DFT results

C7H6N2S8 (No. 5); rVV10 (remark: without LO-TO splitting); highest-frequency Γ mode without LO–TO splitting 3152 cm⁻¹
Re2S6Sn (No. 156); TASK; near-Fermi-level density of states (DOS, window half-width ≈ 0.2 eV) 0.394 states/eV per atom